Computed values

Calculations on the Al-Si pair (Al on Cu's site and Si on Cu's site) in Cu (Fm-3m) (108-site supercell) with PBEsol on rescaled r²SCAN geometries (remark: the same calculation in r2SCAN missed its lab check on indium's pairs in Cu and Ag; may not be converged with the k-mesh) yield an Eb of the most stable configuration found (Eb > 0 for attraction) of -0.006 eV.